DFT results

Within PBEsol, H randomly substituted for N in cubic TaN (Fm3̄m, No. 225) (12.0 per 100 lattice sites, or 24% of the N sites) (remark: the perfect host distorts too) is found to have a smallest nearest-neighbour separation between hydrogen atoms of 2.89 Å, a smallest separation between any hydrogen atom and its nearest nitrogen neighbour of 2.96 Å, a smallest separation between any hydrogen atom and its nearest tantalum neighbour of 1.99 Å, a smallest nearest-neighbour separation between nitrogen atoms of 2.80 Å, a smallest separation between any nitrogen atom and its nearest tantalum neighbour of 2.09 Å and a smallest nearest-neighbour separation between tantalum atoms of 2.75 Å. H randomly substituted for N in cubic ZrN (Fm3̄m, No. 225) (5.8 per 100 lattice sites, or 12% of the N sites) was studied in PBEsol, where its smallest nearest-neighbour separation between hydrogen atoms equals 3.19 Å, its smallest separation between any hydrogen atom and its nearest nitrogen neighbour equals 3.18 Å, its smallest separation between any hydrogen atom and its nearest zirconium neighbour equals 2.21 Å, its smallest nearest-neighbour separation between nitrogen atoms equals 3.17 Å, its smallest separation between any nitrogen atom and its nearest zirconium neighbour equals 2.20 Å and its smallest nearest-neighbour separation between zirconium atoms equals 3.10 Å. Within PBEsol, randomly placed interstitial H atoms in Ir (Fm-3m) (2.9 per 100 lattice sites) is found to have a smallest nearest-neighbour separation between hydrogen atoms of 2.67 Å, a smallest separation between any hydrogen atom and its nearest iridium neighbour of 1.88 Å and a smallest nearest-neighbour separation between iridium atoms of 2.66 Å. H atoms dispersed at random in the lattice interstices of hexagonal Ru (P6₃/mmc, No. 194) (3.1 per 100 lattice sites) was studied in PBEsol, where its smallest nearest-neighbour separation between hydrogen atoms equals 2.20 Å, its smallest separation between any hydrogen atom and its nearest ruthenium neighbour equals 1.89 Å and its smallest nearest-neighbour separation between ruthenium atoms equals 2.57 Å. Randomly placed interstitial H atoms in Al (Fm-3m) (5.8 per 100 lattice sites) was studied in PBEsol, where its smallest nearest-neighbour separation between hydrogen atoms equals 2.74 Å, its smallest separation between any hydrogen atom and its nearest aluminum neighbour equals 1.83 Å and its smallest nearest-neighbour separation between aluminum atoms equals 2.71 Å. Within PBEsol, H atoms dispersed at random in the lattice interstices of cubic Mo (Im3̄m, No. 229) (3.0 per 100 lattice sites) is found to have a smallest nearest-neighbour separation between hydrogen atoms of 2.71 Å, a smallest separation between any hydrogen atom and its nearest molybdenum neighbour of 1.82 Å and a smallest nearest-neighbour separation between molybdenum atoms of 2.61 Å.